Computed values

1. α-Al2O3 in R-3c, no. 167, C_Al–Y_Al complex, charge -1, atom: C with 3 O at 1.47 to 1.52 Å and 1 Al at 2.07 Å, part of the defect: HSE06 ΔSCF on r2SCAN geometries (remark: such values missed their lab check) core-level C 1s binding-energy shift (relative to C on Al's site at charge +1) -4.87 eV
2. α-cristobalite SiO2(101) slab with single (Q3) silanols at a coverage of 4.9 nm⁻², C atom (in C4H12NOSi; bonded to 2 H, N and C; one of 2 alike) of the adsorbed product of the step O-SiH2(NEt2)* + N2O → O-SiH(NEt2)(OH)* + N2 (earlier: SiH2(NEt2)2 binds at O-H and loses NEt2 as HNEt2), coverage = 0.61/nm2: r2SCAN ΔSCF on r2SCAN+rVV10 geometries (remark: not checked against measurements; the product may have lower forms) core-level C 1s binding-energy shift (relative to C bonded to 2 H, N and C in gaseous SiH2(NEt2)2) -0.19 eV
3. HfO2(-111) (monoclinic, hydroxylated, 2.3 terminal OH nm⁻² + 2.3 bridging OH nm⁻²), C atom (in C2H6GaO; bonded to 2 H, C and Ga) of the adsorbed product of the step O-GaEt2* + H2O → O-GaEt(OH)* + C2H6 (earlier: GaEt3 binds at O-H and loses Et as C2H6), coverage = 0.76/nm2: HSE06 ΔSCF on r2SCAN+rVV10 geometries (remark: not checked against measurements; the product may have lower forms) core-level C 1s binding-energy shift (relative to C bonded to 2 H, C and Ga in gaseous GaEt3) 0.14 eV
4. OH-terminated β-Ga2O3(010) with 5.8 terminal and 5.8 bridging hydroxyls per nm², C atom (in C2H6GaO3; bonded to 3 H and Ga) of the adsorbed product of the step O-GaMe2* + O3 → O-GaMe(OOOMe)* (earlier: GaMe3 binds at O-H and loses Me as CH4), coverage = 0.73/nm2: HSE06 ΔSCF on r2SCAN+rVV10 geometries (remark: not checked against measurements; the product may have lower forms) core-level C 1s binding-energy shift (relative to C bonded to 3 H and Ga in gaseous GaMe3) -0.04 eV
5. clean rutile-TiO2(110) slab, C atom (in C6H18HfN3; bonded to 3 H and N; one of 6 alike) of reacted Hf(NMe2)4 (split into C6H18HfN3 (on O and Ti) and C2H6N (on Ti)), coverage = 0.87/nm2: HSE06 ΔSCF on r2SCAN+rVV10 geometries (remark: not checked against measurements; other products may be lower) core-level C 1s binding-energy shift (relative to C bonded to 3 H and N in gaseous Hf(NMe2)4, a mean over 8 such atoms) 0.18 eV
6. 4H-SiC in P63mc, Ti on Si's site next to interstitial F, 4H polytype, charge +1, on the Si site with 4 C at 1.88 to 1.89 Å, atom: C with 1 F at 1.45 Å and 3 Si at 1.87 Å, 1.4 Å from the defect: PBEsol ΔSCF on r2SCAN geometries (remark: such values missed their lab check) core-level C 1s binding-energy shift (relative to the same site in the perfect crystal) 2.46 eV, core-level C 1s binding-energy shift (relative to the mean over C's sites in the perfect crystal) 2.48 eV
7. hydroxylated (-111) surface of monoclinic ZrO2 with 4.5 bridging OH groups per nm², C atom (bonded to 3 H and C; one of 2 alike) of intact adsorbed Ru(EtCp)2, coverage = 0.75/nm2: r2SCAN ΔSCF on r2SCAN+rVV10 geometries (remark: not checked against measurements) core-level C 1s binding-energy shift (relative to C bonded to 3 H and C in gaseous Ru(EtCp)2) -0.40 eV, initial-state part of the C 1s shift (relative to C bonded to 3 H and C in gaseous Ru(EtCp)2) 0.33 eV, final-state (screening) part of the C 1s shift (relative to C bonded to 3 H and C in gaseous Ru(EtCp)2) -0.73 eV
8. F-covered AlN(0001) (3 F per 4 topmost Al), C atom (in C2H6Ga; bonded to 3 H and Ga, and to Al of the surface) of reacted GaMe3 (split into C2H6Ga (on Al and F) and CH3 (on Al)), coverage = 1.00/nm2: HSE06 ΔSCF on r2SCAN+rVV10 geometries (remark: not checked against measurements; the slab has an unscreened polarization field; other products may be lower) core-level C 1s binding-energy shift (relative to C bonded to 3 H and Ga in gaseous GaMe3) 0.95 eV
9. θ-TaN(0001), with a full layer of NH in the places of the next N, C atom (in C3H9Si; bonded to 3 H and Si; one of 3 alike) of the adsorbed product of the step N-H* + SiMe3(NMe2) → N-SiMe3* + HNMe2, coverage = 1.12/nm2: r2SCAN ΔSCF on r2SCAN+rVV10 geometries (remark: not checked against measurements; an idealized termination; the program warned about the relaxation's electronic state; the slab is probably too thin, so it may be 0.4 eV off; the product may have lower forms; the hole is probably overscreened in this small cell) core-level C 1s binding-energy shift (relative to C bonded to 3 H and Si in gaseous SiMe3(NMe2), after adding the adsorbate-free surface's work function) -2.23 eV, final-state (screening) part of the C 1s shift (relative to C bonded to 3 H and Si in gaseous SiMe3(NMe2), after adding the adsorbate-free surface's work function) -1.68 eV
10. NH2/NH-terminated β-Si3N4(0001) with 6.0 NH2 nm⁻² and 6.0 NH nm⁻², C atom (in a molecule with no bond to the surface; bonded to 3 H and Hf) of intact adsorbed Hf(MeCp)2Me(OMe), coverage = 0.67/nm2: r2SCAN ΔSCF on r2SCAN+rVV10 geometries (remark: not checked against measurements) core-level C 1s binding-energy shift (relative to C bonded to 3 H and Hf in gaseous Hf(MeCp)2Me(OMe)) -0.92 eV, initial-state part of the C 1s shift (relative to C bonded to 3 H and Hf in gaseous Hf(MeCp)2Me(OMe)) -0.28 eV, final-state (screening) part of the C 1s shift (relative to C bonded to 3 H and Hf in gaseous Hf(MeCp)2Me(OMe)) -0.64 eV
11. pristine Mo(110), C atom (bonded to H and 2 C, and to Mo of the surface; C-C 1.49 Å, C-surface Mo 2.09 Å; one of 2 alike) of intact adsorbed Mo(C6H6)2, coverage = 0.89/nm2: PBEsol ΔSCF on r2SCAN+rVV10 geometries (remark: not checked against measurements; partly dissociated, with a bond stretched by over 18%) core-level C 1s binding-energy shift (relative to C bonded to H, 2 C and Mo in gaseous Mo(C6H6)2, after adding the adsorbate-free surface's work function) -1.38 eV
12. fluorine-passivated Si(100)-2×1 surface with a single F on every dimer atom, C atom (in C2H6N; bonded to 3 H and N; one of 2 alike) of reacted Ta(NMe2)5 (split into C8H24FN4Ta (with F from the slab, with no bond to the surface) and C2H6N (on Si)), coverage = 0.85/nm2: r2SCAN ΔSCF on r2SCAN+rVV10 geometries (remark: not checked against measurements; other products may be lower) core-level C 1s binding-energy shift (relative to C bonded to 3 H and N in gaseous Ta(NMe2)5) 0.51 eV, initial-state part of the C 1s shift (relative to C bonded to 3 H and N in gaseous Ta(NMe2)5) 1.72 eV, final-state (screening) part of the C 1s shift (relative to C bonded to 3 H and N in gaseous Ta(NMe2)5) -1.21 eV
13. pristine Pd(111), C atom (in C2H5Zn; bonded to 3 H and C) of the adsorbed product of the step ZnEt2 → ZnEt* + Et*, coverage = 0.95/nm2: r2SCAN ΔSCF on r2SCAN+rVV10 geometries (remark: not checked against measurements; the product may have lower forms) core-level C 1s binding-energy shift (relative to C bonded to 3 H and C in gaseous ZnEt2, after adding the adsorbate-free surface's work function) -1.20 eV, initial-state part of the C 1s shift (relative to C bonded to 3 H and C in gaseous ZnEt2, after adding the adsorbate-free surface's work function) 0.71 eV, final-state (screening) part of the C 1s shift (relative to C bonded to 3 H and C in gaseous ZnEt2, after adding the adsorbate-free surface's work function) -1.91 eV
14. nitrided SiO2 layer on the basal faces of 4H-SiC, C atom (bonded to 4 Si at 1.88 to 1.98 Å; 2.3 Å from the defect's centre; 1.2 Å into the 4H-SiC from the interface at the Si face (0001) of 4H-SiC) at interstitial H (charge -1; 2.5 Å into the 4H-SiC from the interface at the Si face (0001) of 4H-SiC) in a stack: r2SCAN ΔSCF on HSE06 geometries (remark: atoms' shifts narrowly missed their lab check; one small model of the interface) core-level C 1s binding-energy shift (relative to the mean line inside the 4H-SiC without the defect) -0.36 eV
15. pristine Cu(111), C atom (bonded to 3 H and C) of intact adsorbed HNEtMe, coverage = 1.14/nm2: RPBE ΔSCF on r2SCAN+rVV10 geometries (remark: not checked against measurements; the hole is probably overscreened in this small cell) core-level C 1s binding-energy shift (relative to C bonded to 3 H and C in gaseous HNEtMe, after adding the adsorbate-free surface's work function) -0.98 eV
16. Si0.5Ge0.5(100) with every Si–Ge dimer saturated by OH (on Si) and H (on Ge), adjacent dimers in a row oppositely oriented, C atom (in C4F6; bonded to F and 2 C, and to Ge of the surface) of reacted hexafluorobutadiene (inserted into a surface Ge-Si bond), coverage = 0.82/nm2: PBEsol ΔSCF on r2SCAN+rVV10 geometries (remark: not checked against measurements; one random arrangement of the alloy; other products may be lower) core-level C 1s binding-energy shift (relative to C bonded to 2 C and F in gaseous C4F6) -2.49 eV
17. bare Co(0001), C atom (in C6H14N; bonded to 3 H and C; one of 4 alike) of the adsorbed product of the step SiH3(NiPr2) → SiH3* + NiPr2*, coverage 1.19 per nm²: PBEsol ΔSCF on r2SCAN+rVV10 geometries (remark: not checked against measurements; the product may have lower forms) core-level C 1s binding-energy shift (relative to C bonded to 3 H and C in gaseous SiH3(NiPr2), after adding the adsorbate-free surface's work function) -0.82 eV
18. Ru(0001), with a quarter layer of O in hcp hollows (2×2), C atom (in C14H17Ru; bonded to H, 2 C and Ru, and to Ru of the surface) of the adsorbed product of the step Ru(EtCp)2 → C14H17Ru* + H* (Ru(EtCp)2 dissociates at a C-H bond of an ethyl's CH3), coverage 0.99 per nm²: r2SCAN ΔSCF on r2SCAN+rVV10 geometries (remark: not checked against measurements; the product may have lower forms) core-level C 1s binding-energy shift (relative to C bonded to H, 2 C and Ru in gaseous Ru(EtCp)2, the lower in binding energy of 2 such, after adding the adsorbate-free surface's work function) -0.13 eV, initial-state part of the C 1s shift (relative to C bonded to H, 2 C and Ru in gaseous Ru(EtCp)2, the lower in binding energy of 2 such, after adding the adsorbate-free surface's work function) 1.81 eV, final-state (screening) part of the C 1s shift (relative to C bonded to H, 2 C and Ru in gaseous Ru(EtCp)2, the lower in binding energy of 2 such, after adding the adsorbate-free surface's work function) -1.94 eV
19. hydroxylated (111)-oriented slab of bixbyite In2O3 with 3.4 bridged OH groups per nm², C atom (in C2H6In; bonded to 3 H and In; C-In 2.14 Å) of the adsorbed product of the step O-H* + InMe3 → O-InMe2* + CH4, coverage = 0.56/nm2: PBEsol ΔSCF on r2SCAN+rVV10 geometries (remark: not checked against measurements; the product may have lower forms) core-level C 1s binding-energy shift (relative to C bonded to 3 H and In in gaseous InMe3) -1.48 eV
20. hydroxyl-covered wurtzite-type ZnO(0001) bearing 5.6 bridge-bonded OH groups per square nanometer, C atom (in C6H15InN; bonded to 3 H and N; one of 2 alike) of the adsorbed product of the step O-H* + InMe2(dmp) → O-InMe(dmp)* + CH4 (dmp = 3-dimethylaminopropyl), coverage = 0.92/nm2: r2SCAN ΔSCF on r2SCAN+rVV10 geometries (remark: not checked against measurements; the slab has an unscreened polarization field; the product may have lower forms) core-level C 1s binding-energy shift (relative to C bonded to 3 H and N in gaseous InMe2(dmp)) -2.28 eV, initial-state part of the C 1s shift (relative to C bonded to 3 H and N in gaseous InMe2(dmp)) -1.13 eV, final-state (screening) part of the C 1s shift (relative to C bonded to 3 H and N in gaseous InMe2(dmp)) -1.15 eV
21. bare W(110), C atom (in C10H9ClHf; bonded to 2 C and Hf, and to 2 W of the surface) of reacted HfCp2Cl2 (split into C10H9ClHf (on W), H (on W) and Cl (on W)), coverage 0.88 per nm²: PBEsol ΔSCF on r2SCAN+rVV10 geometries (remark: not checked against measurements; other products may be lower) core-level C 1s binding-energy shift (relative to C bonded to H, 2 C and Hf in gaseous HfCp2Cl2, after adding the adsorbate-free surface's work function) -1.26 eV
22. amorphous InGaZnO4 with 6.9 OH groups/nm², C atom (in C12H33HfN4; bonded to 3 H and N; one of 4 alike) of reacted Hf(NEtMe)4 (turned into C12H33HfN4 (with H from the slab, on Ga and O)), coverage = 0.43/nm2: r2SCAN ΔSCF on r2SCAN+rVV10 geometries (remark: not checked against measurements; one small patch, and a learned potential made the glass; the surface is metastable, as it has a lower form; other products may be lower) core-level C 1s binding-energy shift (relative to C bonded to 3 H and N in gaseous Hf(NEtMe)4, a mean over 4 such atoms) -0.72 eV, initial-state part of the C 1s shift (relative to C bonded to 3 H and N in gaseous Hf(NEtMe)4, a mean over 4 such atoms) 0.12 eV, final-state (screening) part of the C 1s shift (relative to C bonded to 3 H and N in gaseous Hf(NEtMe)4, a mean over 4 such atoms) -0.84 eV
23. hydrogen-free diamond(100) (2×1) symmetric-dimer surface, C atom (in CH2AlCl; bonded to 2 H and Al, and to C of the surface) of reacted AlMe2Cl (split into CH2AlCl (on C), CH3 (on C) and H (on C)), coverage = 0.99/nm2: PBEsol ΔSCF on r2SCAN+rVV10 geometries (remark: not checked against measurements; other products may be lower) core-level C 1s binding-energy shift (relative to C bonded to 3 H and Al in gaseous AlMe2Cl) -0.61 eV
24. unpassivated germanium (100) in the p(2×2) tilted-dimer structure, C atom (in CH3In; bonded to 3 H and In) of the adsorbed product of the step InMe2* → InMe* + Me* (earlier: InMe3 dissociates at its bond to Me), coverage = 0.78/nm2: HSE06 ΔSCF on r2SCAN+rVV10 geometries (remark: not checked against measurements; the product may have lower forms) core-level C 1s binding-energy shift (relative to C bonded to 3 H and In in gaseous InMe3) -1.15 eV
25. clean (100)-oriented TiN surface, C atom (bonded to 2 H, O and C; one of 4 alike) of intact adsorbed Si(OEt)4, coverage = 0.86/nm2: r2SCAN ΔSCF on r2SCAN+rVV10 geometries (remark: not checked against measurements; the hole is probably overscreened in this small cell) core-level C 1s binding-energy shift (relative to C bonded to 2 H, O and C in gaseous Si(OEt)4, after adding the adsorbate-free surface's work function) -1.73 eV, final-state (screening) part of the C 1s shift (relative to C bonded to 2 H, O and C in gaseous Si(OEt)4, after adding the adsorbate-free surface's work function) -2.01 eV
26. hydroxylated (111)-oriented slab of bixbyite Y2O3 with 3.1 bridged OH groups per nm², C atom (in C2H5S; bonded to 2 H, C and S) of reacted EtSH (split into C2H5S (on Y) and H (on O)), coverage = 0.52/nm2: HSE06 ΔSCF on r2SCAN+rVV10 geometries (remark: not checked against measurements; other products may be lower) core-level C 1s binding-energy shift (relative to C bonded to 2 H, C and S in gaseous EtSH) -2.23 eV
27. amorphous Ta2O5 with 4.7 OH groups/nm², C atom (in C4H10Al; bonded to 3 H and C; C-C 1.54 Å) of the adsorbed product of the step O-H* + AlEt3 → O-AlEt2* + C2H6, coverage = 0.79/nm2: r2SCAN ΔSCF on r2SCAN+rVV10 geometries (remark: not checked against measurements; one small patch, and a learned potential made the glass; the surface is metastable, as it has a lower form; the product may have lower forms) core-level C 1s binding-energy shift (relative to C bonded to 3 H and C in gaseous AlEt3) -1.65 eV, initial-state part of the C 1s shift (relative to C bonded to 3 H and C in gaseous AlEt3) -0.55 eV, final-state (screening) part of the C 1s shift (relative to C bonded to 3 H and C in gaseous AlEt3) -1.10 eV
28. hydroxylated hexagonal La2O3(0001) (10.0 OH/nm²), C atom (in C4H12N2Ti; bonded to 3 H and N; one of 4 alike) of the adsorbed product of the step O-H* + O-Ti(NMe2)3* → (O)2Ti(NMe2)2* + HNMe2 (earlier: Ti(NMe2)4 binds at O-H and loses NMe2 as HNMe2), coverage = 0.83/nm2: PBEsol ΔSCF on r2SCAN+rVV10 geometries (remark: not checked against measurements; one of several forms of this termination; the surface is metastable, as it has a lower form; the product may have lower forms; a little less sure, as it converged slowly) core-level C 1s binding-energy shift (relative to C bonded to 3 H and N in gaseous Ti(NMe2)4, a mean over 8 such atoms) -1.14 eV
29. Pt(111)-(2×2) with 0.25 ML of O in fcc sites, C atom (in C9H15Pt; bonded to 3 H and Pt; 4.4 Å above the adsorbate-free surface's top heavy atom; one of 2 alike) of the adsorbed product of the step Pt(MeCp)Me3 → C9H15Pt* + H* (Pt(MeCp)Me3 dissociates at a C-H bond of the ring's methyl), coverage = 0.94/nm2: RPBE ΔSCF on r2SCAN+rVV10 geometries (remark: not checked against measurements; the program warned about the relaxation's electronic state; the product may have lower forms; a charge-transfer final state, so the main line may lie higher) core-level C 1s binding-energy shift (relative to C bonded to 3 H and Pt in gaseous Pt(MeCp)Me3, after adding the adsorbate-free surface's work function) 0.03 eV
30. bare In0.5Ga0.5As(110), C atom (bonded to O and 2 C; one of 2 alike) of intact adsorbed acetylacetone (enol), coverage 0.69 per nm²: r2SCAN ΔSCF on r2SCAN+rVV10 geometries (remark: not checked against measurements; the alloy is an ordered stand-in; less sure, as electrons probably drifted into a level that the hole pulls down) core-level C 1s binding-energy shift (relative to C bonded to O and 2 C in gaseous Hacac, C-O 1.25 Å, C-C 1.43 to 1.50 Å) -1.08 eV, final-state (screening) part of the C 1s shift (relative to C bonded to O and 2 C in gaseous Hacac, C-O 1.25 Å, C-C 1.43 to 1.50 Å) -2.73 eV
31. pristine Al(111), C atom (in C4H10AlO; bonded to 3 H and C; one of 2 alike) of the adsorbed product of the step AlMe2(OiPr) → AlMe(OiPr)* + Me*, coverage = 0.91/nm2: PBEsol ΔSCF on r2SCAN+rVV10 geometries (remark: not checked against measurements; the product may have lower forms; the hole is probably overscreened in this small cell) core-level C 1s binding-energy shift (relative to C bonded to 3 H and C in gaseous AlMe2(OiPr), after adding the adsorbate-free surface's work function) -0.77 eV